First-principles data

AsS (P63/mmc), at 4.5 GPa by DFT (LDA) (remark: doubtful: it includes the strain energy of another functional's geometry) => enthalpy relative to the C2/c structure 169.5 meV/atom